DFT results

Crystal  Space group  Case  Method  Remark  Result
Cd0.758Pb0.242Te  Cm  random alloy  r2SCAN+rVV10  The cell didn't keep the structure that is given, since its atoms moved up to 1.9 Å from their sites and it was strained by 10%, so its values are those of a distorted form  avg. interatomic distance for bonded Cd–Te pairs 2.85 Å; avg. interatomic distance for bonded Pb–Te pairs 3.07 Å
V0.75Ir0.25O2  Pmma  random alloy  r2SCAN+U  The cell didn't keep the structure that is given, since the atoms of one kind of site moved 0.10 Å together, so its values are those of a distorted form  avg. interatomic distance for bonded V–O pairs 1.94 Å; avg. interatomic distance for bonded Ir–O pairs 1.97 Å